Calculated properties

crystal, symmetry, method, volume [Å³/atom]
Na₃CaTa₄N₈, "R3̄m, #166", PBEsol, 12